First-principles data

amorphous SiO2 with one OH group per six Si atoms (Si36O75H6 model), reaction Si-O + H2 → Si-H + H-O of one molecule with one Si-O bond, representative scissile bond of 1.62 Å, attacked Si center 4-fold coordinated by O, departing O 2-fold by Si with a bond angle of 131° by r2SCAN on r2SCAN+rVV10 geometries (remark: the same calculation in r2SCAN+rVV10 missed its lab check on reaction energies; the glass is a bond-switching model) => ΔE_rxn (vs. free molecule + empty glass, negative = favourable) 1.49 eV
the reaction CH3C(CH2)CHC(CH2)CH2* + O* → CH3C(CH)CHC(CH2)CH2* + OH* on Ru(10-15) by rev-vdW-DF2 (remark: this method missed its lab check) => activation energy E_a (reference: reactants adsorbed separately) 2.13 eV
dissociative (e,2e) reaction of gas-phase MgI leading to I⁺ and atomic Mg by PBE0-D3(BJ)//ωB97X-D3(BJ) (remark: not checked against measurements) => thermochemical threshold at 0 K 12.42 eV
bare Si(100), with buckled dimers (p(2×2)), band of the skeletal bend at N bonded to two C and Si (mixed with the motion of the slab's own bonds; the higher in wavenumber of 2 such; one mode per cell) at the reacting site after the step Hf(NEtMe)4 → Hf(NEtMe)3* + NEtMe*, 1.2 nm² cell by DFT-PBEsol (remark: not checked against measurements; the product may have lower forms; less sure, as it couples to atoms that were held) => surface-normal component of the infrared intensity per cell 0.4 km/mol
clean (110) surface of tungsten, surface W atom (bonded to 10 W, and to F of the adsorbate; 0.3 Å above the adsorbate-free surface's top heavy atom) beside reacted hexafluorobutadiene (split into 3 × F (on W) and C4F3 (on W)), areal coverage of 0.88 per square nanometer by r2SCAN+rVV10 (remark: other products may be lower) => shortest W–W bond length 2.64 Å, longest W-W bond distance 3.35 Å, W(surface)-F(adsorbate) bond distance 1.87 Å
fluorinated ZnO(10-10) in the wurtzite structure, 11.9×10¹⁴ F/cm², reaction Zn(hfac)* + F* → Zn vacancy + ZnF(hfac)(g) at a top Zn atom (originally bonded to 4 F and 1 O), surface area of 1.34 nm² per cell by HSE06-D3(BJ)//r2SCAN+rVV10 (remark: not checked against measurements; the surface is metastable, as it has a lower form) => E_des of the etch product 2.19 eV
Cu self-diffusion along the coincidence interface of Cu(111) with N-terminated wurtzite AlN(000-1), 13:9 surface unit cells, twist angle 13.9°, in-plane strain in AlN of -2.2% and -2.2% by DFT-PBEsol (remark: the same calculation in r2SCAN missed its lab check; an idealized interface) => diffusion activation energy along [-101], including any defect formation 0.44 eV, diffusion activation energy along [1-21], including any defect formation 0.44 eV, activation energy difference relative to bulk diffusion, along the easiest direction -1.63 eV
non-crystalline In2O3, In atom (bonded to 5 O; 3.96 Å from the defect) (the lower in coupling of 2 such) at an O vacancy (charge 0; the missing O was bonded to 3 In; nearest metals In at 1.9 Å, In at 2.4 Å, In at 3.1 Å, In at 3.7 Å and In at 3.8 Å) by HSE06 on r2SCAN geometries (remark: such values missed their lab check, which had only other elements; a learned potential made the glass; the structure isn't a minimum in HSE06; it may ionize in a larger cell; includes a lasting rearrangement of the glass) => ¹¹⁵In NQCC (C_Q) 152 MHz
wurtzite Al0.75Sc0.25N with substitutional Ca (4.17% of cations) and substitutional O (4.17% of anions), 0 GPa, Al34Sc12Ca2N46O2 quasirandom supercell, single configuration, one polar domain by DFT (LDA) (remark: the same calculation in r2SCAN+rVV10 missed its lab check) => piezoelectric charge constant d33 21.3 pm/V, piezoelectric charge constant d31 -7.9 pm/V, piezoelectric charge constant d15 -3.2 pm/V, d33,f piezo coefficient of a clamped thin film (c-axis direction) 11.62 pm/V
Gd-substituted wurtzite Al0.67Sc0.33N (2.08% cation-site substitution), zero pressure, one Al31Sc16GdN48 SQS by r2SCAN+rVV10 => static dielectric constant perpendicular to c at fixed strain 9.62, ε_∥(0) for E ∥ c at fixed strain 13.14
Al4Ca (I4/mmm, No. 139), C interstitial by r2SCAN + defect scattering theory (remark: not checked against measurements; may depend on the cell's size) => average residual resistivity per at.% over crystal directions, dilute limit 56.3 μΩ cm per at.%, a-axis residual resistivity per atomic percent in the dilute limit 37.2 μΩ cm per at.%, Δρ_0,c per at.% in the dilute limit 94.6 μΩ cm per at.%
gaseous TaCl2, name: tantalum dichloride by ωB97M-V//ωB97X-D3(BJ) (remark: the doublet is spin-contaminated, so the true gap may differ much; a ground state's spin is unsure) => E_el(doublet) − E_el(quartet) -0.03 eV
the reaction cyclo[CH(SiH3)CHCHCHCH]* → (Cp)* + SiH3* on Si-terminated TaSi2(10-12) by harmonic transition-state theory on RPBE//rev-vdW-DF2 => lg(k_rev/s⁻¹) at 300 °C, site-normalised, unit coverages 6.7, reactive sticking coefficient at 300 °C (log10) -8.2
the reaction SiCl2I* → SiClI* + Cl* on Si-terminated PtSi(011) (axes b < a < c) by rev-vdW-DF2 => d(Cl–Si) at the transition state for the bond being cleaved 2.63 Å, absolute value of the transition-state imaginary frequency, frozen slab 61 cm-1, net QTAIM charge on the adsorbate in the transition state -0.28 e, ZPVE correction to the forward barrier height -0.02 eV
amorphous SiO2 surface bearing 4.1 OH groups per nm², reaction O-H* + Ru(EtCp)2 → O-Ru(EtCp)* + EtCpH (Ru(EtCp)2 = bis(ethylcyclopentadienyl)ruthenium) at a full inhibitor layer of dichlorodimethylsilane (bound by SiMe2Cl2 + H* → SiC2H6Cl* + HCl; 2.8 per nm²), less one molecule per cell,, cell footprint 1.45 nm², gas pressure set to 10 Pa by transition-state theory on r2SCAN+rVV10 (remark: not checked against measurements; one patch of a glass that a learned potential made; the slab has a lower form; with estimated vibrations) => base-10 logarithm of the product desorption rate constant in s⁻¹ at 250 °C 10.3, log10 of the reactive sticking coefficient at 250 °C -24.4
isolated system of one neutral aluminum atom and one neutral phosphorus atom, lowest-energy spin-unrestricted solution found by scalar-relativistic r2SCAN => 2M_S at R = 0.6 Å 0.00, 2M_S at R = 0.7 Å 0.00, 2M_S at R = 0.8 Å 0.00, 2M_S at R = 0.9 Å 0.00, 2M_S at R = 1 Å 0.00, 2M_S at R = 1.1 Å 0.00
gas-phase dissociation 4-MeC6H4NH2⁺ → C6H6N⁺ (SMILES Nc1cc[c]cc1) + CH3, parent molecule: 4-methylaniline by ωB97M-V//ωB97X-D3(BJ) (remark: not checked against measurements) => E_diss at 0 K 4.73 eV
gas-phase dissociative ionization e⁻ + SiMe(OEt) → SiMe + OEt⁺ (rearranged) + 2 e⁻ by CCSD(T)//ωB97X-D3(BJ) (remark: not checked against measurements) => thermochemical threshold at 0 K 11.07 eV
In-Ga-Zn oxide (amorphous, 1:2:1 metal atomic ratio), O atom (neighbours Ga at 1.86 Å (which has 4 O), Ga at 1.91 Å (4 O), In at 2.14 Å (5 O)), sample 4, generated by quenching, no defect introduced, smeared by 1 eV, energy axis anchored to the peak position measured for ZnO by LAK with a full core hole on r2SCAN geometries (remark: not checked against measurements; a learned potential made the glass) => cross section at the 1st of 4 maxima in the O K-edge NEXAFS spectrum 1.10 Mb, O K-edge XAS intensity at the top of peak 2 of 4 (as a cross section) 0.90 Mb, O K-edge XANES peak cross-section (peak 3 of 4) 0.80 Mb, O K-edge XAS peak cross-section (peak 4 of 4) 0.41 Mb
wurtzite GaN co-doped with Zn (8.33% of cation sites) and Ti (8.33% of cation sites), (0001)-oriented film at -2% biaxial strain, single Ga40Zn4Ti4N48 special quasirandom structure, monodomain by DFT (LDA) (remark: the same calculation in r2SCAN+rVV10 missed its lab check) => out-of-plane d33,f of a substrate-clamped film 1.57 pm/V
wurtzite aluminum nitride, C substitutional on N, most favourable atomic arrangement for each defect charge by hybrid DFT (HSE06) (remark: not checked against measurements) => relaxation volume in charge state +1 with the Fermi level at the valence band maximum 4.7 Å^3, V_rel (q = +1, E_F = CBM) 11.7 Å^3, dE_f/dε_∥ ((001) biaxial strain, tension positive, charge state +1, E_F = E_VBM) -30 meV/%, strain sensitivity of the defect formation energy under [100] uniaxial tensile stress, signed minimum over orientations (q = +1, Fermi level at VBM) -32 meV/%, max ∂E_form/∂ε for [100] uniaxial stress, tension positive, maximum taken over orientations, charge state q = +1, ε_F = VBM 31 meV/%
β-Ga2O3 (C2/m), Y on Ga's site, octahedral Ga site, neutral, 1e20 defects/cm³, 300 K, relaxation-time approximation by PBEsol (partly with r2SCAN force constants) + T-matrix and Boltzmann transport (remark: the same calculation in r2SCAN missed its lab check) => frequency at which the cumulative κ_L reaches 50% of its total 2.0 THz, phonon mean free path at 50% cumulative thermal conductivity 57 nm
LaNi2Si (R-3m, No. 166) by DFT-PBEsol (remark: not checked against measurements) => ballistic conductance per unit area across the (0001) plane 0.421 ×10¹⁵ S/m², ballistic conductance per unit area across the (10-10) plane 0.794 ×10¹⁵ S/m², ballistic conductance per unit area across the (11-20) plane 0.775 ×10¹⁵ S/m², ballistic conductance per unit area across the (10-11) plane 0.795 ×10¹⁵ S/m², direction-averaged specific Sharvin conductance 0.694 ×10¹⁵ S/m²
clean (110) surface of molybdenum, C atom (in C10H14CuO4; bonded to 3 H and C, and to Mo of the surface) of the adsorbed product of the step Cu(acac)2 → Cu(acac)* + acac*, areal coverage of 0.89 per square nanometer by r2SCAN+rVV10 (remark: the product may have lower forms) => length of the shortest carbon–hydrogen bond 1.09 Å, distance from C to its farthest bonded H neighbor 1.16 Å, internuclear distance of the carbon-carbon bond 1.51 Å, interatomic distance of the C-Mo bond (adsorbate to substrate) 2.57 Å, perpendicular height above the outermost heavy atom of the adsorbate-free substrate 2.6 Å
the gas-phase reaction MnCp2 + H2O → MnCp(OH) + CpH by PBE0-D3(BJ) (remark: not checked against measurements; a ground state's spin is unsure) => enthalpy of reaction at 298 K 36.5 kJ mol⁻¹, ΔrS(298 K, 1 bar) 29 J/(mol K)
the aqueous cleavage of the Si-Si bond of SiH(SiH3)2-SiH3 (a cluster model of silicon) by NH3, 3 further explicit waters, etchant at 1 mol/L, direct path with no adduct by ωB97M-V/C-PCM//B3LYP-D4 (remark: this method missed its lab check) => overall free-energy barrier ΔG‡ (25 °C, largest climb from the reactants or any earlier minimum) 152.7 kJ mol⁻¹, log10(k_Eyring/s⁻¹) per bond at 25 °C with 1 mol/L etchant -14.0
the aqueous cleavage of the Si-C bond of Si(OSiH3)3-CH3 (a cluster model of a low-k organosilicate) by H3PO4, 3 further explicit waters, etchant at 1 mol/L, an alternative to the lowest path found, associative path by ωB97M-V/SMD//B3LYP-D4 (remark: this method missed its lab check) => overall free-energy barrier ΔG‡ (25 °C, largest climb from the reactants or any earlier minimum) 200.6 kJ mol⁻¹
Ce-substituted Pca2₁ Hf0.5Zr0.5O2, 6.25% of cation sites, (111) epitaxial film, biaxial strain of -2%, alloy modelled by one Hf15Zr15Ce2O64 SQS, spatially uniform switching where the spacer layers turn polar and the polar layers turn into spacers by r2SCAN+rVV10 (remark: this method missed its lab check; real films switch at far lower fields) => intrinsic switching field from the maximum slope of the energy path, forward 9.4 MV/cm, intrinsic coercive field from the maximum slope of the switching path, backward 8.7 MV/cm
isolated system of one neutral selenium atom and one neutral tellurium atom, lowest-energy spin-unrestricted solution found by scalar-relativistic PBE0 (remark: unlike r2SCAN's) => 2M_S at R = 0.35 Å 2, 2M_S at R = 0.4 Å 2, 2M_S at R = 0.6 Å 2
aqueous conversion of [Cd(C2H6O7P2)(H2O)4] (octahedral, singlet, ligand bound by 2 phosphoryl O, protonated at alcohol O and phosphoryl O ×2) to [Cd(C2H6O7P2)(H2O)5] (octahedral, singlet, ligand bound by 1 phosphoryl O, protonated at alcohol O and phosphoryl O ×2), balanced by liquid water; ligand, in any protonation state: 1-hydroxyethane-1,1-diphosphonate by ωB97M-V/SMD//B3LYP-D4 with 12 explicit outer waters and a learned potential's vibrations (remark: not checked against measurements; unsure by about 10 kJ/mol) => ΔG°(25 °C) 16.0 kJ mol⁻¹
hydroxylated monoclinic HfO2(-111) surface (2.3 terminal OH/nm², 2.3 bridging OH/nm²), surface O atom (bonded to H and Hf, and to Hf of the adsorbate; donating an H bond to I; 0.1 Å above the adsorbate-free surface's top heavy atom) beside reacted HfI4 (split into HfI3 (on Hf and O) and I (on Hf)), areal coverage of 0.76 per square nanometer by r2SCAN on r2SCAN+rVV10 geometries (remark: other products may be lower) => Bader atomic charge q(O) in the electronic ground state -1.31 e, atoms-in-molecules (AIM) charge on O with the core vacancy present and its charge counted -0.83 e
m-phase Hf0.5Zr0.5O2 (P21/c) containing yttrium at 6.25% and tantalum at 6.25% of all cations, on a (001) polar-phase template at +2% epitaxial strain, in its own energetically favored orientation, one Hf14Zr14Y2Ta2O64 quasirandom configuration by r2SCAN+rVV10 => mass per unit volume 7.913 g/cc, effective polar phonon frequency ω_eff 341 cm-1